{"formula": "hydroxyl-terminated wurtzite ZnO(0001) with bridging OH at a surface density of 5.6 nm⁻²", "case": "C atom (in CH3O; bonded to 3 H and O) of the adsorbed product of the step OH* + MeOH → OMe* + H2O, adsorbate coverage of 0.92 per nm²", "xc": "PBEsol ΔSCF on r2SCAN+rVV10 geometries", "remark": "not checked against measurements; the slab has an unscreened polarization field; the product may have lower forms", "C 1s core-level shift (CLS) with respect to carbon bonded to 3 H and one O in the free methanol molecule [eV]": -2.76}
{"formula": "AlN(101̄0) fully covered with Al–OH and N–H groups (one adsorbate per top-layer Al or N)", "case": "band of the Al-O stretch of OH bonded to Al (mixed with the motion of the slab's own bonds; 2 modes per cell) at the reacting site after the step O-H* + SiMe3(NMe2) → O-SiMe3* + HNMe2, lateral cell size 0.9 nm²", "xc": "DFT (PBEsol)", "remark": "not checked against measurements; the product may have lower forms; rough, from few k-points", "total in-plane IR intensity per cell (both components added) [km/mol]": 77}
{"formula": "RhSi", "sg": "Pnma", "case": "Ag on Rh's site, rich limits set by the pure elements or spontaneous vacancies, ignoring other compounds", "xc": "r2SCAN meta-GGA", "remark": "not checked against measurements", "Ag impurity formation energy in the Rh-rich limit, referenced to bulk Ag [eV]": 2.36, "Ag impurity formation energy in the Si-rich limit, referenced to bulk Ag [eV]": 0.66}
{"formula": "amorphous gallium-zinc oxide (5:1 Ga:Zn)", "case": "Ga atom (neighbours O at 1.84, 1.84 and 1.94 Å; H at 1.54 Å; nearest metal Ga at 2.96 Å; 1.54 Å from the defect) at an O vacancy holding one H (charge -1; as H on metal; the missing O was bonded to 3 Ga; nearest metals Ga at 1.8 Å, Ga at 1.8 Å, Ga at 1.9 Å, Zn at 3.6 Å and Ga at 3.6 Å)", "xc": "r2SCAN meta-GGA", "remark": "not checked against measurements; a learned potential made the glass; metals trap two of the electrons; without the cell's charged background, about 0.2 eV higher per unit of positive charge; with the core hole its sign may differ", "initial-state chemical shift of the Ga 1s binding energy from its mean in the defect-free film [eV]": -0.29, "initial-state Ga 1s core-level shift (CLS) from the same atom's binding energy in the pristine structure [eV]": -0.34}
{"formula": "monoclinic HfO2", "sg": "P21/c", "case": "Sr on Hf's site next to Ta on Hf's site, in its lowest form at each charge", "xc": "HSE06 hybrid DFT", "remark": "the supercell may bias an open shell's anisotropy; not checked against measurements", "rate of change of the formation energy with equibiaxial tensile strain in (001), charge -2, Fermi level at the top of the valence band [meV/%]": -288, "dE^f/dε under [100] uniaxial tension, charge state -2, EF = EV [meV/%]": -151}
{"formula": "magnesia", "case": "nitrogen on the oxygen site, total spin moment of 1 μB in the 0 charge state and 0 μB in the -1 charge state", "xc": "HISS", "remark": "such values missed their lab check", "vertical optical emission energy, conduction band to defect, charge 0 before capture [eV]": 3.25, "E_abs for hole photoemission to the valence band from q = 0 (vertical) [eV]": 4.56}
{"formula": "normal Si-O bond close to the Si(001)/HfO₂ interface", "case": "0.4 Å into the Si from interface 1, the upper (001) face of Si against HfO2, total charge 0, reaction: Si-O + H2 → Si-H + H-O", "xc": "r2SCAN+rVV10 + transition-state theory with a kT/h prefactor", "remark": "one path at one site in one model; not checked against measurements", "common logarithm of the forward rate coefficient in s⁻¹, with zero-point correction, at 125 °C": -14.4, "common logarithm of the forward rate coefficient in s⁻¹, with zero-point correction, at 400 °C": -3.0}
{"formula": "amorphous 1:1:4 indium-gallium-zinc oxide", "case": "O atom (bonded to 2 In and 1 Ga; 3.08 Å from the defect) at an O vacancy (charge +2; the missing O was bonded to 1 In and 3 Zn; nearest metals Zn at 1.8 Å, Zn at 2.0 Å, Zn at 2.2 Å, In at 2.4 Å and Ga at 3.5 Å)", "xc": "LAK on r2SCAN geometries", "remark": "such values missed their lab check; a learned potential made the glass", "electric quadrupole coupling constant C_Q of the O-17 nucleus [MHz]": 3.91}
{"formula": "Si(100)-(2×1), with one H on each dimer atom", "case": "reaction Si-H* + Mn(iPr-amd)2 → Si-Mn(iPr-amd)* + HiPr-amd (ligand exchange on a hydrogen-ended surface; iPr-amd = N,N'-diisopropylacetamidinato), 1.18 nm² cell", "xc": "r2SCAN+rVV10", "remark": "crowded by its periodic images", "change in activation energy on including ZPE, with the adsorbed state as the initial state [eV]": -0.06, "zero-point vibrational energy (ZPVE) correction to the TS energy, relative to the separated reactants [eV]": -0.07}
{"formula": "monoclinic zirconium dioxide", "case": "scandium on the zirconium site adjacent to a vacant oxygen site, charge +2, spin 1/2, on the O site with 3 Zr at a mean 2.09 Å, about C1 symmetry, nucleus: Zr with 7 O at 2.03 to 2.27 Å, 2.22 Å from the atom with the most spin", "xc": "DD-PBE0 on HSE06 geometries", "atomic spin population (Voronoi partitioning) [electrons]": -0.009}
{"formula": "hydroxyl-terminated hexagonal La₂O₃(0001) with a surface OH density of 10.0 nm⁻²", "case": "C atom (in CHO2; bonded to H and 2 O) of reacted HCOOH (split into CHO2 (on La) and H (on O)), adsorbate coverage of 0.83 per nm²", "xc": "r2SCAN ΔSCF on r2SCAN+rVV10 geometries", "remark": "not checked against measurements; one of several forms of this termination; the surface is metastable, as it has a lower form; other products may be lower; a little less sure, as it converged slowly", "C 1s core-level binding energy shift ΔEB referenced to C coordinated by H and 2 O in the free HCOOH molecule [eV]": -3.75, "screening contribution to the C 1s CLS with respect to C bonded to H and 2 O in HCOOH(g) [eV]": -1.75}
{"formula": "IrCp(CO)2 adsorbed on Ir(211) precovered with 1.6 (Cp) per nm²", "case": "simulation cell of 1.82 nm² in the surface plane", "xc": "rev-vdW-DF2", "net Bader charge of the adsorbate [e]": -0.38, "Δφ on adsorption [eV]": 0.21, "upper end of the adsorbate's harmonic vibrational spectrum [cm^-1]": 3138}
{"formula": "gaseous As(OEt)2", "case": "name: diethoxoarsenic", "xc": "binary-encounter-Bethe (BEB) theory on G0W0 levels//ωB97X-D3(BJ)", "remark": "not checked against measurements", "total EI cross section (50 eV) [Å²]": 17.9, "total EI cross section (70 eV) [Å²]": 19.0, "total EI cross section (100 eV) [Å²]": 18.6, "total EI cross section (200 eV) [Å²]": 14.9, "total EI cross section (500 eV) [Å²]": 8.78, "total EI cross section (1000 eV) [Å²]": 5.33}
{"formula": "bare Si₀.₅Ge₀.₅(100) in the p(2×2) buckled-dimer reconstruction", "case": "Si atom (in H6NSi2; bonded to 3 H and N; one of 2 alike) of reacted trisilylamine (split into SiH3 (on Ge) and H6NSi2 (on Si)), adsorbate coverage of 0.82 per nm²", "xc": "PBEsol ΔSCF on r2SCAN+rVV10 geometries", "remark": "its lab check passed, but had no case like this; one random arrangement of the alloy; other products may be lower", "BE(Si 2p3/2) relative to E_vac of the surface prior to adsorption (single-line experimental calibration) [eV]": 105.57, "Si 2p3/2 chemical shift referenced to the substrate's own Si 2p3/2 line [eV]": 1.28}
{"formula": "polar Pca2_1 Hf₀.₅Zr₀.₅O₂(001) slab between the Ti faces of two TiN(111) electrodes shorted together", "case": "8 cation planes thick, ordered alloy, rock-salt TiN strained to fit the film, abrupt single-domain model, polarization counted from cubic fluorite, with Al in place of the metal of the electrode's first plane at its top interface", "xc": "LDA on r2SCAN+rVV10 geometries", "remark": "not checked against measurements; electrons in the film probably pin an interface's barrier; such voltages were far off in lab checks, mostly with the wrong sign", "built-in potential at zero displacement field (top minus bottom electron barrier) [V]": -0.15}
{"formula": "4H-SiC", "sg": "P63mc", "case": "F on C's site next to Ge on Si's site, in its lowest form at each charge", "xc": "DD-r2SCAN", "remark": "not checked against measurements", "Ω_rel for q = +3 with EF at the valence-band maximum [Å^3]": 7.2, "relaxation volume for q = +3, EF at the CBM [Å^3]": 8.6, "rate of change of the formation energy with equibiaxial tensile strain in (001), charge +3, Fermi level at the top of the valence band [meV/%]": -312, "minimum ∂E_form/∂ε over orientations, uniaxial tension along [100] with lateral relaxation, charge state +3, Fermi level at Ev [meV/%]": -138, "upper limit over orientations of the formation energy vs. tensile strain slope, uniaxial stress along [100], charge +3, Fermi energy at the valence band edge [meV/%]": -118}
{"formula": "rhombohedral Sb2Te3", "sg": "R-3m", "case": "interstitial As", "xc": "r2SCAN+rVV10", "Q_Bader(As), q = +3 [e]": 0.20}
{"formula": "monolayer WSe2", "case": "etch step Cl2(g) → Cl (held as an anion, near the surface but with no covalent bond to it) + Cl (on 1 Se) (Cl2 breaking its Cl-Cl bond), periodic slab with a lateral area of 1.51 nm²", "xc": "HSE06-D3(BJ)//r2SCAN+rVV10", "remark": "not checked against measurements", "activation barrier relative to the adsorbed reactants [eV]": 1.38, "ΔE‡ measured from the separated reactants [eV]": 1.04, "reverse barrier [eV]": 0.26}
{"formula": "H_i in the interfacial region of HfSiO₄ on Si(001)", "case": "0.1 Å into the Si from interface 2, the lower (001) face of Si against HfSiO4, bonded to 1 O at charge +1, bonded to 1 Si at charge -1", "xc": "r2SCAN meta-GGA", "remark": "one site in one model; its rebonding leaves an atom further out short of a bond; the same calculation in HSE06 missed its lab check", "E(+1/-1) − EV, with EV of Si [eV]": 0.47}
{"formula": "shorted capacitor of wurtzite Al₀.₆₇Sc₀.₃₃N (0001) between a platinum (111) bottom electrode and a palladium (111) top electrode", "case": "8 cation planes thick, ordered alloy with zigzag chains of the rarer cation, fcc Pt and fcc Pd strained to fit the film, abrupt single-domain model, polarized toward the top interface", "xc": "r2SCAN+rVV10", "remark": "the same calculation in HSE06 missed its lab check", "n-type Schottky barrier with polarisation pointing away from the interface [eV]": 1.82, "electron barrier height for polarization directed toward the interface [eV]": 1.80, "p-type SBH (polarization away from the interface) [eV]": 1.45, "EF − EV at the interface that the polarisation points towards [eV]": 1.47}
{"formula": "Ni2Al3", "sg": "P-3m1", "case": "dissolved Li, rich limits set by the pure elements or spontaneous vacancies, ignoring other compounds", "xc": "optB86b-vdW on r2SCAN geometries", "remark": "the same calculation in r2SCAN missed its lab check; this route is in doubt", "equilibrium activation energy Q for diffusion via Ni vacancies in the Ni-rich limit, measured from its lowest-energy site [eV]": 5.59, "equilibrium Ea for Al-vacancy-assisted diffusion from the ground-state site, Ni-rich [eV]": 2.57, "equilibrium Ea for Ni-vacancy-assisted diffusion from the ground-state site, Al-rich [eV]": 2.75, "equilibrium activation energy Q for diffusion via Al vacancies in the Al-rich limit, measured from its lowest-energy site [eV]": 4.87}
{"formula": "the aqueous cleavage of the Ti-N bond of Ti(OH)3-NH2 (a cluster model of the oxidised surface of a nitride of Ti) by HCl", "case": "3 further explicit waters, etchant at 1 mol/L, its parts already together, a path on which the metal first binds the new group", "xc": "r2SCAN-D4/SMD//B3LYP-D4", "remark": "this method missed its lab check; the metal has fewer neighbors than in many solids, so may react far more easily than its film; the metal may hold too few waters; ωB97M-V's barriers on metals are below measured ones", "largest free energy barrier at 25 °C measured from the reactants or any preceding minimum [kJ/mol]": 39.1, "log₁₀(k_TST/s⁻¹) per bond (25 °C, [preassociated etchant] = 1 M)": 5.9}
{"formula": "amorphous Ga2O3", "case": "O atom (bonded to 3 Ga; 1.82 Å from the defect) at an O vacancy (charge +2; the missing O was bonded to 3 Ga; nearest metals Ga at 1.7 Å, Ga at 2.1 Å, Ga at 2.8 Å, Ga at 3.1 Å and Ga at 3.6 Å)", "xc": "r2SCAN meta-GGA", "remark": "not checked against measurements; a learned potential made the glass; includes a lasting rearrangement of the glass; without the cell's charged background, about 0.2 eV higher per unit of positive charge; with the core hole its sign may differ", "initial-state chemical shift of the O 1s binding energy from its mean in the defect-free film [eV]": 1.47, "initial-state O 1s core-level shift (CLS) from the same atom's binding energy in the pristine structure [eV]": 1.33}
{"formula": "adsorbed MoF₆ on Mo(321) with preadsorbed NH at 10.8 per nm²", "case": "simulation cell of 1.11 nm² in the surface plane", "xc": "rev-vdW-DF2", "net Bader charge of the adsorbate [e]": -1.23, "Δφ on adsorption [eV]": 2.48, "upper end of the adsorbate's harmonic vibrational spectrum [cm^-1]": 654}
{"formula": "amorphous indium-gallium oxide (1:5 In:Ga)", "case": "Ga atom (bonded to 5 O at 1.82 to 2.13 Å), quenched sample no. 5, free of defects", "xc": "r2SCAN meta-GGA", "remark": "such values missed their lab check; a learned potential made the glass", "⁷¹Ga quadrupole coupling constant (C_Q) [MHz]": -20.2, "EFG asymmetry parameter η": 0.16}
{"formula": "thermal ALD of W on W(110) using W(C₆H₆)₂ and (CH₃)₃CNH₂", "case": "doses: 10 Pa for 2 s then 100 Pa for 10 s, with 5 s purges", "xc": "a mean-field microkinetic model on rev-vdW-DF2 (worse than guessing on published processes)", "remark": "this model missed its lab check; the model has no sink for the precursor's carbon, so any that stays limits growth; no growth of W, with solid C favoured; that may be false, as this functional puts deposition too far uphill", "net W growth per cycle at 200 °C [atoms/nm²]": 0.00}
{"formula": "amorphous In-Zn oxide (In:Zn = 1:3)", "case": "In atom (with a share of the trapped electrons; neighbours O at 2.14, 2.20, 2.21 and 2.38 Å; nearest metal Zn at 2.81 Å; 1.89 Å from the defect) at an O vacancy with one H 2.2 Å away (charge -1; as H on metal; the missing O was bonded to 1 In and 3 Zn; the metals nearest to the vacant site are Zn at 1.6 Å, In at 1.9 Å, Zn at 2.1 Å, Zn at 2.2 Å and Zn at 3.2 Å)", "xc": "r2SCAN ΔSCF", "remark": "not checked against measurements; a learned potential made the glass; the structure isn't a minimum in HSE06; it may ionize in a larger cell; metals trap two of the electrons, and in HSE06 such forms are almost never as stable as charge +1; without the cell's charged background, about 0.2 eV higher per unit of positive charge", "In 3d core-level shift (CLS) from the mean In binding energy in the pristine film [eV]": -0.50}
{"formula": "gaseous AlH3", "case": "name: aluminium trihydride", "xc": "G0W0@ωB97X-D3(BJ)//ωB97X-D3(BJ)", "remark": "not checked against measurements", "ionization energy of occupied level 2, counted from the highest, degenerate levels grouped [eV]": 15.0}
{"formula": "amorphous gallium-zinc oxide (1:5 Ga:Zn)", "case": "O atom (bonded to 2 Ga and 2 Zn; 3.48 Å from the defect) at an O vacancy (charge +2; the missing O was bonded to 1 Ga and 2 Zn; nearest metals Ga at 1.8 Å, Zn at 2.1 Å, Zn at 2.5 Å, Zn at 3.2 Å and Zn at 3.6 Å)", "xc": "HSE06 on r2SCAN geometries", "remark": "such values missed their lab check; a learned potential made the glass", "electric quadrupole coupling constant C_Q of the O-17 nucleus [MHz]": 2.54}
{"formula": "α-In₂Se₃-type monolayer of Ga₂Se₂Te (Se-Ga-Se-Ga-Te from the bottom)", "case": "polar form with its fourfold metal at the bottom, uniform polarization reversal at fixed lattice, starting from fourfold metal below and sixfold above, s = path length over all atoms", "xc": "r2SCAN+rVV10", "remark": "not checked against measurements", "electrostatic potential difference at s = 2.52 Å (top vacuum minus bottom vacuum) [V]": 0.34, "electrostatic potential difference at s = 2.83 Å (top vacuum minus bottom vacuum) [V]": 0.55, "electrostatic potential difference at s = 3.24 Å (top vacuum minus bottom vacuum) [V]": 0.80, "electrostatic potential difference at s = 3.64 Å (top vacuum minus bottom vacuum) [V]": 1.04, "electrostatic potential difference at s = 4 Å (top vacuum minus bottom vacuum) [V]": 1.27, "electrostatic potential difference at s = 4.35 Å (top vacuum minus bottom vacuum) [V]": 1.43}
{"formula": "tetragonal polymorph of Hf₀.₂₅Zr₀.₇₅O₂ (P42/nmc) with silicon replacing 6.25% of the host cations", "case": "unstressed, disorder represented by a single Zr₂₃Hf₇Si₂O₆₄ quasirandom cell", "xc": "r2SCAN+rVV10", "remark": "the tetragonal cell is distorted, and is tetragonal only on average", "average transverse effective charge Z*T of Si [e]": 3.88, "average transverse effective charge Z*T of Zr [e]": 5.37, "average transverse effective charge Z*T of Hf [e]": 5.31, "average transverse effective charge Z*T of O [e]": -2.63}
{"formula": "cubic diamond (carbon)", "case": "substitutional magnesium atom adjacent to hydrogen at an interstitial site, total spin moment of 2 μB in the +1 charge state and 1 μB in the 0 charge state", "xc": "HISS", "configuration-coordinate difference ΔQ between the q = +1 and q = 0 equilibrium geometries [amu^½ Å]": 0.66, "ΔR_max between charge states +1 and 0 [Å]": 0.20}